According to DFT-r2SCAN, a neutral manganese antisite on the vanadium site in monoclinic MnV₂Br₆ [C2/m] (27-atom cell, from the pure elements) (remark: not the ground state; doubtful: it includes the strain energy of another functional's geometry) has an E_form of 0.1 eV.